Formula, Symmetry, Functional, Remark, Result
Hf2VSe4Te2, Cm, MACE-MPA-0 (machine-learned potential), doubtful: it includes the strain energy of another functional's geometry, energy of formation -1.0 eV per atom
WFeCo4Al2, R-3m, r2SCAN, -, volume 12 Å³ per atom